Calculated properties

We ran DD-PBE0 on HSE06 geometries on Ca on Ga's site next to Fe on Ga's site in wurtzite GaN (P63mc) (charge 0, spin 2, about Cs symmetry, nucleus: Ca with 4 N at 2.21 to 2.28 Å, part of the defect, 3.15 Å from the atom with the most spin) (remark: the isotropic part lacks core polarization) and found that its isotropic ⁴³Ca hyperfine coupling a is -0.47 MHz and its axial ⁴³Ca hyperfine coupling b (A∥ = a + 2b) is 0.29 MHz.
When Ca on Al's site next to Hf on Al's site in wurtzite AlN (P63mc) (charge +1, spin 1/2, about C1 symmetry, nucleus: Ca with 5 N at 2.16 to 2.76 Å, part of the defect, 2.19 Å from the atom with the most spin) is calculated with PBEsol on HSE06 geometries (remark: the isotropic part lacks core polarization), the isotropic ⁴³Ca hyperfine coupling a is 3.05 MHz and the axial ⁴³Ca hyperfine coupling b (A∥ = a + 2b) is -9.34 MHz.
We ran PBEsol on HSE06 geometries on V(O)–Ca(Y) in C-type Y2O3 (charge 0, spin 1/2, on the Y site with 6 O at a mean 2.28 Å, about C1 symmetry, nucleus: Ca with 5 O at 2.27 to 2.36 Å, part of the defect, 4.22 Å from the atom with the most spin) (remark: the isotropic part lacks core polarization) and found that its isotropic ⁴³Ca hyperfine coupling a is -22.2 MHz and its axial ⁴³Ca hyperfine coupling b (A∥ = a + 2b) is -2.24 MHz.
When W(Hf)–Ca(Hf) in monoclinic HfO2 (#14) (charge +1, spin 1/2, about C1 symmetry, nucleus: Ca with 7 O at 2.22 to 2.43 Å, part of the defect, 2.27 Å from the atom with the most spin) is calculated with r2SCAN on HSE06 geometries (remark: this charge is never the stable one; the isotropic part lacks core polarization), the isotropic ⁴³Ca hyperfine coupling a is 0.75 MHz and the axial ⁴³Ca hyperfine coupling b (A∥ = a + 2b) is -0.57 MHz.